crystal & symmetry & case & theory & average Si–O bond length (3 bonds) for the defect Si atom closer to its nearest O [Å] & ⟨d(Si–O)⟩ (3 neighbors, defect Si with the larger minimum Si–O distance) [Å] \\
\hline
HfO2 & Pca21 & Si on Hf's site next to Si on Hf's site, charge -2, C1 symmetry & PBEsol at r2SCAN's lattice & 1.673 & 1.672 \\